Formula, Space group, System, Functional, Remark, Result
LiZnGa, Pnma, -, "r2SCAN, for the best-conducting or the mean polarisation", -, lowest plasmon energy for the most conductive or the average polarisation 13.16 eV
Zr6MoSb2, P-62m, "wavelength: 633, thickness: 10", "PBEsol, for the best-conducting or the mean polarisation", above a zero of ε1 at 0.50 eV that is too damped to count, lowest plasmon energy for the most conductive or the average polarisation 17.16 eV
Mg4In4Sn, I4/mmm, -, "r2SCAN, for the best-conducting or the mean polarisation", -, lowest plasmon energy for the most conductive or the average polarisation 11.95 eV
SrGaC3, P6/mmm, -, "r2SCAN, for the best-conducting or the mean polarisation", -, lowest plasmon energy for the most conductive or the average polarisation 8.39 eV
LuNiBN, P4/nmm, -, "r2SCAN, for the best-conducting or the mean polarisation", -, lowest plasmon energy for the most conductive or the average polarisation 19.72 eV
half-Heusler ScPtSn, -, -, "r2SCAN, for the best-conducting or the mean polarisation", -, lowest plasmon energy for the most conductive or the average polarisation 13.45 eV
Mg6AuGa2, P-62c, -, "r2SCAN, for the best-conducting or the mean polarisation", -, lowest plasmon energy for the most conductive or the average polarisation 12.21 eV
BaMo3Te3, P6_3/m, "wavelength: 633, thickness: 10", "r2SCAN+rVV10, for the best-conducting or the mean polarisation", -, lowest plasmon energy for the most conductive or the average polarisation 1.12 eV
ZrNiP, P6_3/mmc, -, "r2SCAN, for the best-conducting or the mean polarisation", -, lowest plasmon energy for the most conductive or the average polarisation 17.67 eV
BaTaO3, Pm-3m, "wavelength: 496, thickness: 200", "r2SCAN, for the best-conducting or the mean polarisation", -, lowest plasmon energy for the most conductive or the average polarisation 2.04 eV
Sr4NiAu, Pmc2_1, -, "r2SCAN, for the best-conducting or the mean polarisation", above a zero of ε1 at 0.73 eV that is too damped to count, lowest plasmon energy for the most conductive or the average polarisation 8.03 eV
MoI2F6, Fmmm, -, "r2SCAN, for the best-conducting or the mean polarisation", -, lowest plasmon energy for the most conductive or the average polarisation 3.63 eV
BaCuIn6, P4/mmm, -, "r2SCAN, for the best-conducting or the mean polarisation", -, lowest plasmon energy for the most conductive or the average polarisation 10.96 eV
NiAs-type PtSb, P63/mmc, "wavelength: 1064, thickness: 10", "PBEsol, for the best-conducting or the mean polarisation", above a zero of ε1 at 3.31 eV that is too damped to count, lowest plasmon energy for the most conductive or the average polarisation 16.90 eV
CaIn3, Pm-3m, -, "r2SCAN, for the best-conducting or the mean polarisation", -, lowest plasmon energy for the most conductive or the average polarisation 11.55 eV
KCu2S2, I4/mmm, -, "r2SCAN+rVV10, for the best-conducting or the mean polarisation", -, lowest plasmon energy for the most conductive or the average polarisation 1.44 eV
NaSrBiI2, P4/nmm, -, "r2SCAN, for the best-conducting or the mean polarisation", -, lowest plasmon energy for the most conductive or the average polarisation 2.22 eV
CaCu4Sn2, I4/mcm, -, "r2SCAN, for the best-conducting or the mean polarisation", above a zero of ε1 at 1.49 eV that is too damped to count, lowest plasmon energy for the most conductive or the average polarisation 13.40 eV
Zr6CoSb2, P-62m, "wavelength: 633, thickness: 10", "r2SCAN, for the best-conducting or the mean polarisation", above a zero of ε1 at 0.95 eV that is too damped to count, lowest plasmon energy for the most conductive or the average polarisation 17.33 eV
LiPbSb2, P4/mmm, -, "r2SCAN+rVV10, for the best-conducting or the mean polarisation", -, lowest plasmon energy for the most conductive or the average polarisation 4.67 eV
PdCl3, Immm, -, "r2SCAN+rVV10, for the best-conducting or the mean polarisation", -, lowest plasmon energy for the most conductive or the average polarisation 4.10 eV
Mg2AuGa3, R-3m, -, "r2SCAN, for the best-conducting or the mean polarisation", -, lowest plasmon energy for the most conductive or the average polarisation 14.29 eV
Ti3O5F, P4/mmm, "wavelength: 633, thickness: 10", "PBEsol, for the best-conducting or the mean polarisation", -, lowest plasmon energy for the most conductive or the average polarisation 1.78 eV; photon energy at which the imaginary part of the interband dielectric function reaches 1 (highest-conductivity polarization or polarization average) 2.75 eV
YCd3, Pm-3m, -, "r2SCAN, for the best-conducting or the mean polarisation", -, lowest plasmon energy for the most conductive or the average polarisation 10.49 eV